DFT results

Crystal & Symmetry & Method & Remark & Result \\
\hline
monoclinic HfSe3(001) on rock-salt MgO(100) & - & r²SCAN+rVV10 with HSE06 band edges & - & valence offset (film less substrate) 0.706 eV; conduction offset (film less substrate) -5.16 eV \\
Pm-3m TiRu(110) on Pmn21 Cu2MgSiSe4(010) & - & r²SCAN+rVV10 & this method failed a lab check: work of separation & work of separation 1.99 J/m² \\
rhombohedral Mg5Ta3N8 & R-3m & r2SCAN & - & net magnetic moment 0.00 μB/atom \\
tetragonal GeO2(110) with a delafossite PtCoO2(01-12) overlayer & - & r²SCAN+rVV10 & this method failed a lab check: work of separation & work of separation 1.46 J/m² \\
vertical WTeS/MoxW1−xS2 (x = 0.75) heterostructure of monolayers & - & r²SCAN+rVV10 with HSE06 band edges & this method failed a lab check: barrier for holes & hole barrier from the lower sheet into the upper -0.140 eV \\
monoclinic TaSb2(20-1) contact to cubic KCl(100) & - & r²SCAN+rVV10 with HSE06 band edges & this method failed a lab check: a barrier's change between two metals on one substrate & electron barrier 4.01 eV; hole barrier 2.58 eV \\
Fd-3m TiW(110) [bcc (110)] on Immm Rb2PtS2(011) & - & r²SCAN+rVV10 & - & shortest distance across 2.35 Å; interface dipole 2.96 eV \\
vertical LaOCl/MoTeSe heterostructure of monolayers & - & HSE06 with r²SCAN's spin-orbit shift & - & theoretical lower sheet's gap 1.59 eV; theoretical upper sheet's gap 5.90 eV \\
paraelectric BaAl2O4(0001) on cubic Si(100), lattice match 3 & - & r²SCAN+rVV10 with HSE06 band edges & - & valence offset (film less substrate) -4.65 eV; conduction offset (film less substrate) -0.136 eV \\
Fm-3m Pt(110) on Cmmm Nb5B6(010) & - & r²SCAN+rVV10 & - & work of separation 6.08 J/m²; shortest distance across 2.24 Å; contact potential 1.45 eV \\
cubic ZrO2(110) with a monoclinic ZnWO4(110) overlayer & - & r²SCAN+rVV10 & - & work of separation 2.58 J/m²; shortest distance across 1.98 Å; interface dipole 1.49 eV \\
tetragonal Bi2O2Se(103) on orthorhombic MgB7(010) & - & r²SCAN+rVV10 with HSE06 band edges & - & valence offset (film less substrate) -0.206 eV; conduction offset (film less substrate) -1.41 eV \\